Computed values

When Ir$_{2}$Ru$_{3}$Cu$_{3}$ (P$\bar{6}$m2) (periodic 1/1 multilayer) is calculated with PET-OMAD-S (machine-learned potential), the G$_{VRH}$ is 94.13 GPa, the Hill-averaged Young's modulus is 252.2 GPa, the max. Γ phonon freq. (computed cell) is 255.2 cm-1, the ν (Hill average) is 0.340, the polycrystalline longitudinal elastic wave velocity v$_{l}$ is 5.245 km s⁻¹ and the transverse acoustic velocity v$_{T}$ in polycrystalline form is 2.585 km s⁻¹. We ran MACE-MPA-0 (machine-learned potential) on LaGaTe2 (Pmn21) and found that its G$_{VRH}$ is 22.83 GPa, its Hill-averaged Young's modulus is 58.24 GPa, its max. Γ phonon freq. (computed cell) is 165.2 cm-1, its ν (Hill average) is 0.275, its polycrystalline longitudinal elastic wave velocity v$_{l}$ is 3.388 km s⁻¹ and its transverse acoustic velocity v$_{T}$ in polycrystalline form is 1.887 km s⁻¹. When Al$_{2}$MgSe$_{4}$ (I$\bar{4}$) is calculated with PET-OMAD-S (machine-learned potential), the G$_{VRH}$ is 18.58 GPa, the Hill-averaged Young's modulus is 47.31 GPa, the single-crystal elastic constant C11 is 50.53 GPa, the single-crystal elastic constant C12 is 20.98 GPa, the single-crystal elastic constant C13 is 30.28 GPa and the single-crystal elastic constant C33 is 50.45 GPa. We ran PET-OMat-S (machine-learned potential) on C11b AlCr$_{2}$ (I4/mmm) and found that its G$_{VRH}$ is 99.71 GPa, its Hill-averaged Young's modulus is 227.8 GPa, its single-crystal elastic constant C11 is 220.9 GPa, its single-crystal elastic constant C12 is 26.77 GPa, its single-crystal elastic constant C13 is 56.81 GPa and its single-crystal elastic constant C33 is 237.9 GPa. We ran PET-OMAD-S (machine-learned potential) on tetragonal Al6BiSbTe4 (P4/nmm) (superlattice, 2/2 stacking) and found that its G$_{VRH}$ is 31.57 GPa, its Hill-averaged Young's modulus is 80.22 GPa, its ν (Hill average) is 0.271, its polycrystalline longitudinal elastic wave velocity v$_{l}$ is 4.168 km s⁻¹, its transverse acoustic velocity v$_{T}$ in polycrystalline form is 2.337 km s⁻¹ and its θ$_{D}$ from elastic constants is 268.4 K. We ran MACE-MPA-0 (machine-learned potential) on Cu$_{2}$Co (Cmcm) and found that its G$_{VRH}$ is 53.53 GPa, its Hill-averaged Young's modulus is 143.0 GPa, its max. Γ phonon freq. (computed cell) is 239.8 cm-1, its ν (Hill average) is 0.335, its polycrystalline longitudinal elastic wave velocity v$_{l}$ is 4.944 km s⁻¹ and its transverse acoustic velocity v$_{T}$ in polycrystalline form is 2.461 km s⁻¹. When CoRuSc$_{4}$ (I422) is calculated with PET-OMat-S (machine-learned potential), the G$_{VRH}$ is 20.94 GPa, the Hill-averaged Young's modulus is 58.14 GPa, the single-crystal elastic constant C11 is 125.7 GPa, the single-crystal elastic constant C12 is 82.06 GPa, the single-crystal elastic constant C13 is 52.25 GPa and the single-crystal elastic constant C33 is 153.5 GPa. When MgCa$_{3}$C (Pm$\bar{3}$m) is calculated with PET-MAD-S 1.6 (machine-learned potential), the G$_{VRH}$ is 20.93 GPa, the Hill-averaged Young's modulus is 51.65 GPa, the single-crystal elastic constant C11 is 67.18 GPa, the single-crystal elastic constant C12 is 14.92 GPa, the single-crystal elastic constant C44 is 18.03 GPa and the max. Γ phonon freq. (computed cell) is 320.4 cm-1. We ran EAM (force field) on AgNiCu$_{4}$ (Amm2) and found that its G$_{VRH}$ is 24.44 GPa, its Hill-averaged Young's modulus is 68.31 GPa, its max. Γ phonon freq. (computed cell) is 247.5 cm-1, its ν (Hill average) is 0.398, its polycrystalline longitudinal elastic wave velocity v$_{l}$ is 3.980 km s⁻¹ and its transverse acoustic velocity v$_{T}$ in polycrystalline form is 1.641 km s⁻¹. When CrTi$_{5}$ (P$\bar{6}$2m) is calculated with SevenNet-0 (machine-learned potential) (remark: doubtful: it relaxed to a cell whose proportions differ from the given one's by over 8%), the G$_{VRH}$ is 20.15 GPa, the Hill-averaged Young's modulus is 57.36 GPa, the single-crystal elastic constant C11 is 148.8 GPa, the single-crystal elastic constant C12 is 121.2 GPa, the single-crystal elastic constant C13 is 103.1 GPa and the single-crystal elastic constant C33 is 168.7 GPa. When Cu$_{4}$ScGd (Pmna) (periodic 2/2 multilayer) is calculated with PET-OMat-S (machine-learned potential), the G$_{VRH}$ is 20.06 GPa, the Hill-averaged Young's modulus is 55.86 GPa, the ν (Hill average) is 0.392, the polycrystalline longitudinal elastic wave velocity v$_{l}$ is 3.890 km s⁻¹, the transverse acoustic velocity v$_{T}$ in polycrystalline form is 1.639 km s⁻¹ and the θ$_{D}$ from elastic constants is 215.0 K. When U$_{2}$AsPS$_{2}$ (P4/nmm) (periodic 1/1 multilayer) is calculated with PET-OMat-S (machine-learned potential), the G$_{VRH}$ is 60.41 GPa, the Hill-averaged Young's modulus is 149.0 GPa, the single-crystal elastic constant C11 is 165.8 GPa, the single-crystal elastic constant C12 is 101.9 GPa, the single-crystal elastic constant C13 is 39.92 GPa and the single-crystal elastic constant C33 is 154.9 GPa.